crystal  symmetry  case  theory  remark  result
Al2NP  P3m1, #156  [0001], [1-100] shear strain component = +2.25%  LDA  without LO-TO splitting  highest Γ-point phonon frequency 655 cm⁻¹
W3MoSe6Te2  P3m1  +1.5% biaxial strain in the (0001) plane  LDA  -  average volume per atom 21.1 Å^3/atom
FeVS2F2  Pmm2, #25  -  rev-vdW-DF2  -  electronic density of states near the Fermi level (within about 0.2 eV) 0.789 states/eV per atom; spin polarization ratio near the Fermi energy -9.23 %; maximum local spin moment 2.213 μ_B
Mn2Co4GaGe  R-3m  -  PBEsol  -  average volume per atom 11.2 Å^3/atom